Calculated properties

HoMo6Se8 (R-3), (01-12) surface, ending in Se over Se and Mo / r2SCAN meta-GGA / outward relaxation of surface Se atoms relative to the slab center 0.14 Å